First-principles data

Task: estimate the optB88-vdW result for tetragonal AgNiAl in I4mm, No. 107.
Answer: average DOS within approximately ±0.2 eV of the Fermi level 0.393 states/eV per atom and average band velocity magnitude at EF 7.268 10⁵ m/s

Q: What does LDA give for the (001) surface of tetragonal WSi2 in I4/mmm (3.9 Å film)?
A: The average DOS within approximately ±0.2 eV of the Fermi level is 1.142 states/eV per atom.

Task: estimate the LDA result for a (11-20)-oriented trigonal HfMoCN surface in P3m1, No. 156 (4.5 Å film).
Answer: average DOS within approximately ±0.2 eV of the Fermi level 0.768 states/eV per atom

Task: estimate the rev-vdW-DF2 result for trigonal cobalt ditelluride in P-3m1, No. 164.
Answer: average DOS within approximately ±0.2 eV of the Fermi level 0.502 states/eV per atom and average band velocity magnitude at EF 5.703 10⁵ m/s

Q: What does LDA give for tetragonal CoCuAl in I4mm, No. 107?
A: The average DOS within approximately ±0.2 eV of the Fermi level is 0.497 states/eV per atom and the average band velocity magnitude at EF is 3.794 10⁵ m/s.

Q: What does r2SCAN+rVV10 give for a (1 1 0)-oriented cubic LiRh2As surface in Fm-3m, No. 225 (4.1 Å film)?
A: The average DOS within approximately ±0.2 eV of the Fermi level is 0.644 states/eV per atom.

Task: estimate the PBEsol result for trigonal HfTi2N3 in P-3m1, No. 164.
Answer: average DOS within approximately ±0.2 eV of the Fermi level 0.350 states/eV per atom, G_Hill 186.6 GPa, E_VRH 459.3 GPa, elastic constant C11 515.8 GPa, elastic constant C12 140.9 GPa and elastic constant C13 189.4 GPa

Q: What does PBE give for monoclinic ZrTiSi2 in P21/m, No. 11?
A: The average DOS within approximately ±0.2 eV of the Fermi level is 0.291 states/eV per atom.

Q: What does r2SCAN give for a (11-20)-oriented rhombohedral Ni2Al5 surface in R-3m, No. 166 (5.7 Å film) (remark: doubtful: the k-mesh, or the interpolation on it, may be too coarse)?
A: The average DOS within approximately ±0.2 eV of the Fermi level is 0.592 states/eV per atom.

Task: estimate the PBEsol result for a (11-20)-oriented rhombohedral Li3ZnSn surface in R3m, No. 160 (4.6 Å film).
Answer: average DOS within approximately ±0.2 eV of the Fermi level 0.218 states/eV per atom

Q: What does PBEsol+SOC give for a (010) film of NbWMo (about 9 Å thick (on the ordered crystal's own axes))?
A: The average DOS within approximately ±0.2 eV of the Fermi level is 0.856 states/eV per atom.

Q: What does PBE+U give for the (100) surface of rutile VO2 in P42/mnm (9.1 Å film) (remark: doubtful)?
A: The average DOS within approximately ±0.2 eV of the Fermi level is 0.621 states/eV per atom.